Calculated properties

HISS run on monoclinic HfO₂, Rh(Hf) defect, net spin moment: 1 μB for charge 0, 0 μB for charge -1 (remark: the host also self-traps holes; from an extrapolated curve; such barriers missed their lab check, and real ones can be far lower) finished: classical hole trapping barrier from configuration-coordinate potential energy curves, defect charge -1 before capture = 0.53 eV